Crystal & Space group & System & Theory & Remark & Result \\
\hline
HfZrO$_{4}$ (hafnium zirconium oxide) & Pc & vacancy–lanthanum defect pair (VO–LaZr), on the O sublattice with 1 Hf and 2 Zr neighbours, average bond length 2.11 Å, total magnetization 0 μB for q = +1 and 1 μB for q = 0 & r²SCAN + one-dimensional multiphonon theory with HSE06 coupling & from an extrapolated curve; near or past the s-wave limit, so it only shows fast capture; such values missed their lab check badly, and real capture can be far faster & σ$_{n}$(T = 300 K) for direct multiphonon capture of an electron at a defect of charge +1 5.1e-14 cm² \\
β-Si$_{3}$N$_{4}$ & - & hydrogen–vacancy defect pair (H$_{i}$–V$_{N}$), 3-coordinate N site, mean N–Si bond length 1.74 Å, spin-only moments 0 μB (charge -2) and 1 μB (charge -3) & HSE06 + one-dimensional multiphonon theory & the repulsion is overstated; such values missed their lab check badly, and real capture can be far faster & σ$_{n}$(T = 300 K) for direct multiphonon capture of an electron at a defect of charge -2 9.4e-24 cm²; σ$_{n}$(T = 450 K) for direct multiphonon capture of an electron at a defect of charge -2 2.6e-22 cm²; C$_{n}$ (300 K, direct multiphonon capture, defect charge q = -2 before capture) 1.3e-16 cm³/s; thermal activation energy of σ$_{n}$ near 300 K, electron capture at q = -2 0.23 eV \\
B4 ZnO & - & native oxygen interstitial (O$_{i}$), M$_{tot}$ = 1 μ_B at q = +1, M$_{tot}$ = 0 μ_B at q = 0 & HISS + one-dimensional multiphonon theory with HSE06 coupling & such values missed their lab check badly, and real capture can be far faster & σ$_{p}$ (direct multiphonon, 300 K, q = 0) 7.3e-16 cm² \\
rutile TiO$_{2}$ & P4$_{2}$/mnm & copper substitutional on titanium (CuTi), M$_{tot}$ = 3 μ_B at q = 0, M$_{tot}$ = 2 μ_B at q = -1 & HISS + one-dimensional multiphonon theory with HSE06 coupling & the same atoms are lower as another defect; a real capture probably passes through an excited state; depends on the cell's size; the host also self-traps holes; from an extrapolated curve; other routes probably dominate; near or past the s-wave limit, so it only shows fast capture; such values missed their lab check badly, and real capture can be far faster & σ$_{p}$ (direct multiphonon, 300 K, q = -1) 1.8e-14 cm² \\
diamond-cubic Ge & Fd$\bar{3}$m & indium–aluminum defect pair (InGe–AlGe), M$_{tot}$ = 0 μ_B at q = 0, M$_{tot}$ = 1 μ_B at q = -1 & HSE06 + one-dimensional multiphonon theory & the pair isn't bound at some charges; the carrier changes its orbital on the way; from an extrapolated curve; near or past the s-wave limit, so it only shows fast capture; such values missed their lab check badly, and real capture can be far faster & σ$_{p}$ (direct multiphonon, 300 K, q = -1) 2.6e-13 cm²; σ$_{p}$ (direct multiphonon, 150 K, q = -1) 5.8e-13 cm²; σ$_{p}$ (direct multiphonon, 450 K, q = -1) 1.6e-13 cm²; nonradiative hole capture coefficient at room temperature, direct multiphonon emission, for a centre initially in charge state -1 4.9e-06 cm³/s; thermal activation energy of σ$_{p}$ near 300 K, hole capture by the defect in charge state -1 -0.03 eV \\
m-ZrO$_{2}$ & - & chlorine substitutional on oxygen (ClO), 3-coordinate O site, mean O–Zr bond length 2.09 Å, spin-only moments 1 μB (charge 0) and 0 μB (charge -1) & HISS + one-dimensional multiphonon theory with HSE06 coupling & a lower electronic state was found; near or past the s-wave limit, so it only shows fast capture; such values missed their lab check badly, and real capture can be far faster & σ$_{n}$(T = 300 K) for direct multiphonon capture of an electron at a defect of charge 0 5.6e-15 cm² \\
cubic Y$_{2}$O$_{3}$ & - & nitrogen substitutional on oxygen (NO), M$_{tot}$ = 1 μ_B at q = +2, M$_{tot}$ = 0 μ_B at q = +1 & HISS + one-dimensional multiphonon theory with HSE06 coupling & one charge is never the lowest (negative U); the spin is unsure; the host also self-traps holes; such values missed their lab check badly, and real capture can be far faster & σ$_{p}$ (direct multiphonon, 300 K, q = +1) 1e-22 cm² \\
hexagonal La$_{2}$O$_{3}$ & - & strontium substitutional on lanthanum (SrLa), M$_{tot}$ = 1 μ_B at q = 0, M$_{tot}$ = 0 μ_B at q = -1 & DD-r²SCAN + one-dimensional multiphonon theory with HSE06 coupling & the same atoms are lower as another defect; the host also self-traps holes; from an extrapolated curve; other routes probably dominate; such values missed their lab check badly, and real capture can be far faster & σ$_{p}$ (direct multiphonon, 300 K, q = -1) 1.4e-14 cm² \\
α-quartz SiO$_{2}$ & P3$_{2}$21 & boron interstitial defect (B$_{i}$), spin-polarized, total moment 1 μB at charge state +2 and 0 μB at charge state +1, not the lowest-energy structure but a metastable one at charge state +1 & HSE06 + one-dimensional multiphonon theory & one charge is never the lowest (negative U); one vibration describes it poorly; other routes probably dominate; depends on where the coupling is taken; such values missed their lab check badly, and real capture can be far faster & σ$_{n}$(T = 300 K) for direct multiphonon capture of an electron at a defect of charge +2 8.6e-18 cm²; σ$_{n}$(T = 150 K) for direct multiphonon capture of an electron at a defect of charge +2 1.1e-17 cm²; σ$_{n}$(T = 450 K) for direct multiphonon capture of an electron at a defect of charge +2 1.2e-17 cm²; C$_{n}$ (300 K, direct multiphonon capture, defect charge q = +2 before capture) 1.4e-10 cm³/s; thermal activation energy of σ$_{n}$ near 300 K, electron capture at q = +2 0.01 eV \\
4H-SiC & P63mc & Sc on Si's site next to interstitial C, on the quasi-cubic site of Si, net spin 0 μB at charge +3 and 1 μB at charge +2 & DD-r²SCAN + one-dimensional multiphonon theory with HSE06 coupling & the same atoms are lower as another defect; one charge is never the lowest (negative U); an unsure charge correction; the repulsion is overstated; such values missed their lab check badly, and real capture can be far faster & σ$_{p}$ (direct multiphonon, 300 K, q = +2) 1.7e-20 cm² \\
rock-salt MgO & - & osmium substitutional on magnesium (OsMg), M$_{tot}$ = 0 μ_B at q = 0, M$_{tot}$ = 1 μ_B at q = -1 & DD-r²SCAN + one-dimensional multiphonon theory with HSE06 coupling & such values missed their lab check badly, and real capture can be far faster & σ$_{n}$(T = 300 K) for direct multiphonon capture of an electron at a defect of charge 0 1e-15 cm² \\
alpha-GaN & - & scandium–fluorine defect pair (ScGa–FN), M$_{tot}$ = 0 μ_B at q = +2, M$_{tot}$ = 1 μ_B at q = +1 & DD-r²SCAN + one-dimensional multiphonon theory with HSE06 coupling & one charge is never the lowest (negative U); one vibration describes it poorly; from an extrapolated curve; such values missed their lab check badly, and real capture can be far faster & σ$_{n}$(T = 300 K) for direct multiphonon capture of an electron at a defect of charge +2 1.8e-13 cm² \\